Computed values

lanthanum yttrium zirconium oxide (LaY3Zr4O14) (R-3m)
functional: r²SCAN
formation enthalpy: -3.85 eV atom⁻¹

tin sesquiselenide (R-3m), 2D sheet, layer number N = 1
functional: rVV10
formation enthalpy: -0.29 eV atom⁻¹

LaCoSi3 (I4mm)
functional: PET-OMat-S (machine-learned potential)
formation enthalpy: -0.68 eV atom⁻¹

Zn4P2SbAs5 (Cm)
functional: SG4
remark: doubtful: it includes the strain energy of another functional's geometry
formation enthalpy: 0.03 eV atom⁻¹

Cs3Al2GaBi3H3 (R3)
functional: HSE
formation enthalpy: -0.33 eV atom⁻¹

YRu2BP (Cmcm)
functional: r²SCAN+SOC
formation enthalpy: -0.82 eV atom⁻¹

Sc6AlGaO (F-43m)
functional: SevenNet-0 (machine-learned potential)
formation enthalpy: -1.01 eV atom⁻¹

Sc-Pd-Ga compound Sc5PdGa4 (P4/mmm)
functional: GGA-PBEsol
formation enthalpy: -0.70 eV atom⁻¹